Calculated properties

* a-In–Ga–Zn–O with cation ratio In:Ga:Zn = 3:1:2, Zn atom (bonded to 5 O at 1.98 to 2.23 Å), defect-free, melt-quenched sample 3: HSE06 on r2SCAN geometries (remark: such values missed their lab check; a learned potential made the glass) quadrupole coupling C_Q of ⁶⁷Zn 13.3 MHz
* amorphous InGaZnO4 of low density (4.75 g/cm³), Zn atom (bonded to 5 O; to 4 O without the defect; 2.77 Å from the defect) at interstitial H (charge +1; as a hydroxyl; nearest metals Ga at 2.4 Å, In at 2.6 Å, Zn at 2.8 Å, Ga at 3.2 Å and Zn at 3.3 Å): LAK on r2SCAN geometries (remark: such values missed their lab check; a learned potential made the glass) quadrupole coupling C_Q of ⁶⁷Zn 43.9 MHz
* a-In–Ga–Zn–O with cation ratio In:Ga:Zn = 5:1:3, Zn atom (bonded to 4 O; 3.83 Å from the defect) at an O vacancy (charge +2; the missing O was bonded to 3 In and 1 Zn; nearest metals In at 2.3 Å, In at 2.3 Å, Zn at 2.6 Å, In at 2.6 Å and In at 3.7 Å): LAK on r2SCAN geometries (remark: such values missed their lab check; a learned potential made the glass; the sign means little, as η is near 1) quadrupole coupling C_Q of ⁶⁷Zn 18.5 MHz
* a-In–Ga–Zn–O with cation ratio In:Ga:Zn = 1:1:2, Zn atom (bonded to 4 O; 3.95 Å from the defect) at an O vacancy (charge 0; the missing O was bonded to 3 In and 1 Zn; nearest metals In at 1.8 Å, Zn at 1.8 Å, In at 2.2 Å, In at 2.9 Å and Zn at 3.7 Å): LAK on r2SCAN geometries (remark: such values missed their lab check; a learned potential made the glass) quadrupole coupling C_Q of ⁶⁷Zn 21.7 MHz
* a-In–Ga–Zn–O with cation ratio In:Ga:Zn = 1:3:6, Zn atom (bonded to 4 O; to 5 O without the defect; 2.39 Å from the defect) at an O vacancy (charge +2; the missing O was bonded to 1 Ga and 3 Zn; nearest metals Zn at 2.1 Å, Zn at 2.4 Å, Ga at 2.5 Å, Ga at 2.9 Å and Zn at 3.2 Å): r2SCAN meta-GGA (remark: such values missed their lab check; a learned potential made the glass; the structure isn't a minimum in HSE06; includes a lasting rearrangement of the glass) quadrupole coupling C_Q of ⁶⁷Zn 10.0 MHz, field-gradient asymmetry η 0.89
* amorphous In-Zn mixed oxide with a molar In-to-Zn ratio of 1:5, Zn atom (bonded to 5 O; 3.85 Å from the defect) at an O vacancy (charge +2; the missing O was bonded to 3 In and 2 Zn; nearest metals In at 2.5 Å, In at 2.5 Å, Zn at 2.5 Å, In at 2.6 Å and Zn at 2.7 Å): HSE06 on r2SCAN geometries (remark: such values missed their lab check; a learned potential made the glass) quadrupole coupling C_Q of ⁶⁷Zn 28.5 MHz
* amorphous Ga-Zn oxide (Ga:Zn = 2:1), Zn atom (bonded to 4 O; 3.80 Å from the defect) at an O vacancy (charge 0; the missing O was bonded to 1 Ga and 2 Zn; nearest metals Zn at 1.3 Å, Ga at 1.8 Å, Zn at 2.8 Å, Ga at 3.0 Å and Zn at 3.1 Å): HSE06 on r2SCAN geometries (remark: such values missed their lab check; a learned potential made the glass; includes a lasting rearrangement of the glass) quadrupole coupling C_Q of ⁶⁷Zn 17.1 MHz
* a-In–Ga–Zn–O with cation ratio In:Ga:Zn = 1:1:4, Zn atom (bonded to 4 O; 3.58 Å from the defect) at an O vacancy holding one H (charge -1; as H on metal; the missing O was bonded to 1 Ga and 2 Zn; nearest metals Ga at 1.9 Å, Zn at 2.0 Å, Zn at 2.5 Å, Zn at 3.5 Å and Zn at 3.6 Å): LAK on r2SCAN geometries (remark: such values missed their lab check; a learned potential made the glass; metals trap two of the electrons, and in HSE06 such forms are almost never as stable as charge +1; includes a lasting rearrangement of the glass; the sign means little, as η is near 1) quadrupole coupling C_Q of ⁶⁷Zn 13.2 MHz
* a-In–Ga–Zn–O with cation ratio In:Ga:Zn = 2:1:1, Zn atom (bonded to 4 O at 1.88 to 2.06 Å) (the higher in coupling of 2 such), defect-free, melt-quenched sample 3: HSE06 on r2SCAN geometries (remark: such values missed their lab check; a learned potential made the glass; the sign means little, as η is near 1) quadrupole coupling C_Q of ⁶⁷Zn 21.4 MHz
* amorphous In-Zn mixed oxide with a molar In-to-Zn ratio of 1:1, Zn atom (bonded to 4 O; 3.89 Å from the defect) at an O vacancy holding two H (charge 0; as two H on metals; the missing O was bonded to 2 In and 1 Zn; nearest metals Zn at 1.9 Å, In at 2.0 Å, In at 2.1 Å, In at 3.1 Å and In at 3.4 Å): LAK on r2SCAN geometries (remark: such values missed their lab check; a learned potential made the glass; includes a lasting rearrangement of the glass) quadrupole coupling C_Q of ⁶⁷Zn 23.6 MHz
* amorphous In-Zn mixed oxide with a molar In-to-Zn ratio of 1:3, Zn atom (bonded to 4 O; 2.81 Å from the defect) at interstitial H (charge -1; as a hydroxyl; nearest metals Zn at 2.4 Å, In at 2.5 Å, Zn at 2.6 Å, In at 2.6 Å and Zn at 2.8 Å): r2SCAN meta-GGA (remark: such values missed their lab check; a learned potential made the glass; metals trap two of the electrons, and in HSE06 such forms are almost never as stable as charge +1; includes a lasting rearrangement of the glass; the sign means little, as η is near 1) quadrupole coupling C_Q of ⁶⁷Zn -20.8 MHz, field-gradient asymmetry η 0.93
* amorphous Ga-Zn mixed oxide with a molar Ga-to-Zn ratio of 1:2, Zn atom (bonded to 4 O; 3.27 Å from the defect) at interstitial H (charge +1; as a hydroxyl; nearest metals Zn at 2.5 Å, Zn at 2.5 Å, Zn at 2.7 Å, Zn at 2.9 Å and Zn at 3.2 Å): LAK on r2SCAN geometries (remark: such values missed their lab check; a learned potential made the glass; includes a lasting rearrangement of the glass) quadrupole coupling C_Q of ⁶⁷Zn -32.5 MHz